First-principles data

With HSE06 with spin–orbit coupling, we obtain for electrons in MgHg2CdSe4 (I-42m) a thermoelectric power (TEP) at 600 K with doping of 1e+18 per cubic centimetre of -295 μV K⁻¹ and a thermoelectric power (TEP) at 600 K with doping of 1e+19 per cubic centimetre of -126 μV K⁻¹.
With r²SCAN with spin–orbit coupling, we obtain for holes in NaZnSiO3(OH) (P212121) a thermoelectric power (TEP) at 600 K with doping of 1e+18 per cubic centimetre of 788 μV K⁻¹, a thermoelectric power (TEP) at 600 K with doping of 1e+19 per cubic centimetre of 589 μV K⁻¹, a thermoelectric power (TEP) at 600 K with doping of 1e+20 per cubic centimetre of 392 μV K⁻¹ and a thermoelectric power (TEP) at 600 K with doping of 1e+21 per cubic centimetre of 198 μV K⁻¹.
With HSE06 with spin–orbit coupling, we obtain for electrons in Ba2In2O5 (Ima2) a thermoelectric power (TEP) at 600 K with doping of 1e+18 per cubic centimetre of -423 μV K⁻¹, a thermoelectric power (TEP) at 600 K with doping of 1e+19 per cubic centimetre of -231 μV K⁻¹ and a thermoelectric power (TEP) at 600 K with doping of 1e+20 per cubic centimetre of -80 μV K⁻¹.
With r²SCAN with spin–orbit coupling, we obtain for electrons in DyCuSn (P63mc) (remark: The undoped crystal's own electrons and holes change the coefficient by 10 μV/K or more up to 10²¹ per cm³ at 300 K, up to 10²¹ at 600 K and up to 10²¹ at 900 K, and the second set's often at heavier doping and lower temperature too. Those values hang on the overlap, and on giving electrons and holes the same relaxation time. r2SCAN can close a real gap. In the DFT code and without spin-orbit coupling, HSE06 gives these bands no gap) a thermoelectric power (TEP) at 600 K with doping of 1e+18 per cubic centimetre of -24 μV K⁻¹, a thermoelectric power (TEP) at 600 K with doping of 1e+19 per cubic centimetre of -24 μV K⁻¹, a thermoelectric power (TEP) at 600 K with doping of 1e+20 per cubic centimetre of -25 μV K⁻¹ and a thermoelectric power (TEP) at 600 K with doping of 1e+21 per cubic centimetre of -27 μV K⁻¹.